First-principles data

We ran r2SCAN+rVV10 on one W atom on a free-standing octahedral (1T) PtSe2 monolayer missing one Se atom from its upper face (at the transition state for passing through) and found that its deformation energy of the sheet is 2.30 eV.
We ran r2SCAN+rVV10 on one Rh atom on free-standing monolayer 1T-PtSe2 with one Pt vacancy (at the transition state for passing through) and found that its deformation energy of the sheet is 2.89 eV.
We ran r2SCAN+rVV10 on isolated Ag atom on a suspended pristine InSe monolayer (at the transition state for passing through) and found that its deformation energy of the sheet is 0.94 eV.
When one Mg atom on free-standing pristine monolayer GaS (at the transition state for passing through) is calculated with r2SCAN+rVV10, the deformation energy of the sheet is 2.86 eV.
We ran r2SCAN+rVV10 on one Ag atom on a suspended 1H-MoS2 monolayer having a single upper-face S vacancy, with 2% biaxial tensile strain (at the transition state for passing through) and found that its deformation energy of the sheet is 4.96 eV.
We ran r2SCAN+rVV10 on one He atom on free-standing pristine monolayer InSe (at the transition state for passing through) and found that its deformation energy of the sheet is 0.17 eV and its net spin moment is 0.00 μB.
We ran r2SCAN+rVV10 on isolated Bi atom on defective free-standing ML 1H-MoTe2 (one V_Te, upper Te sublayer) (at the transition state for passing through) and found that its deformation energy of the sheet is 5.10 eV.